Calculated properties

DFT-r2SCAN run on UTi2N2 (space group P-3m1) finished: formation energy = -1.38 eV per atom
r2SCAN+U run on Bi2VO5 (space group Imm2) finished: net magnetic moment = 0.00 μB per atom
DFT-HSE06 run on AcCuCl4 (space group P-6) finished: calculated band gap = 3.39 eV
r2SCAN+rVV10 run on Cs6PtSeI2 (space group P4mm) finished: volume = 46.9 Å³ per atom
PET-MAD run on Na2CdS2 (space group Pbcn), temperature: 800 finished: mean linear thermal expansion from 300 K to 800 K in dynamics under a universal potential = 25.1 10⁻⁶/K, largest less least expansion among the cell's axes, from 300 K to 800 K, in dynamics under a universal potential = 82.4 10⁻⁶/K
r2SCAN+U run on ZnFeGaO4 (space group Imma) finished: largest atomic moment = 4.02 μB, magnetisation = 0.00 T, lead of parallel spins over the best other order = -11 meV per magnetic atom
DFT-HSE06 run on TaOF3 (space group R3m) finished: calculated band gap = 6.71 eV
DFT-PBE run on SrAsBr (space group Pnma) finished: net magnetic moment = 0.00 μB per atom
DFT-r2SCAN run on zirconium trihydride (space group Pm-3n) finished: density = 5.48 g/cm³, energy above competing phases = 72 meV/atom, cohesive energy = 3.58 eV/atom, states at Fermi level = 0.21 per eV per atom
DFT-PBEsol run on Dy2Ga5Al2Ge5 (space group P1) finished: density = 5.81 g/cm³, states at Fermi level = 0.30 per eV per atom
DFT-r2SCAN run on Bi2Al2Cr2O9 (space group Pbam) finished: volume = 12.6 Å³ per atom
DFT-r2SCAN run on Zr6FeAl2 (space group P-62m) finished: net magnetic moment = 0.00 μB per atom
DFT-PBE run on K3Be2H7 (space group C2) finished: formation energy = -0.26 eV per atom
r2SCAN+rVV10 run on K2TeSe3 (space group P-3) finished: formation energy = -0.80 eV per atom
r2SCAN+U run on BaV8O20 (space group P2) finished: density = 3.16 g/cm³, energy above competing phases = 38 meV/atom
r2SCAN+rVV10 run on LaNiSi (space group P4/nmm) finished: density = 6.30 g/cm³, energy above competing phases = 32 meV/atom, cohesive energy = 5.38 eV/atom, states at Fermi level = 0.68 per eV per atom